First-principles data

TiVO₄ (Pnc2) was studied in PBEsol, where its formation energy equals -2.77 eV per atom.

niobium(IV) selenide (NbSe₂) (P6₃/mmc) was studied in r2SCAN+rVV10, where its formation energy equals -0.99 eV per atom.

TaVH (Cm) was studied in WC (remark: doubtful: it includes the strain energy of another functional's geometry), where its formation energy equals -0.18 eV per atom.

Within PET-OMat-S (machine-learned potential), ZnSnAsSb (R3m) is found to have a formation energy of -0.08 eV per atom.

Within PBEsol, B2 CoAl (Pm-3m) (remark: doubtful: it includes the strain energy of another functional's geometry) is found to have a formation energy of -0.61 eV per atom. When CoAl (Pm-3m) is measured, the formation enthalpy is -108 kJ/mol.

Within PET-OMat-S (machine-learned potential), pyrite-type zinc diselenide is found to have a formation energy of -0.33 eV per atom.

Within PET-MAD-S 1.6 (machine-learned potential), Sn₄Se₇S (R3m) is found to have a formation energy of -0.43 eV per atom.

GaAl₂N₃ (Cm) was studied in LAK (remark: doubtful: it includes the strain energy of another functional's geometry), where its formation energy equals -1.30 eV per atom.

Within LAK, an ultrathin sheet of GeSb₂STe₃ (R3m) (1 layer) (remark: doubtful: it includes the strain energy of another functional's geometry) is found to have a formation energy of 0.01 eV per atom.

Within PBEsol, K₅Cl₃Br₂ (R-3m) is found to have a formation energy of -1.94 eV per atom.

alpha-copper indium selenide was studied in r²SCAN, where its formation energy equals -0.56 eV per atom. Experimentally, CuInSe2 (I-42d) has a formation enthalpy of -200 kJ/mol, or -0.52 eV/atom.

ZrSnS₄ (Imma) was studied in PBEsol (remark: doubtful: it includes the strain energy of another functional's geometry), where its formation energy equals -0.93 eV per atom.